First-principles data

DD-r2SCAN gives a rhenium-on-zirconium substitution in monoclinic zirconia (M_tot = 1 μ_B at q = +2, M_tot = 2 μ_B at q = +1) (remark: such values missed their lab check) an emission linewidth at 0 K for electron capture by the +2 charge state of 0.57 eV.
HSE06 hybrid DFT gives Ti on Hf's site in HfO2 (Pca21) (in its lowest form at each charge) (remark: the supercell may bias an open shell's anisotropy; not checked against measurements) a lowest eigenvalue of the elastic dipole tensor in charge state -1, with the Fermi level at the VBM (positive for lattice expansion) of -3.0 eV, an intermediate principal double-force moment of the defect (elastic dipole, positive = expansive), charge -1, Fermi level at the top of the valence band of -1.9 eV and a maximum principal elastic dipole, charge -1, EF − E_VBM = 0 (positive for expansion) of 0.4 eV.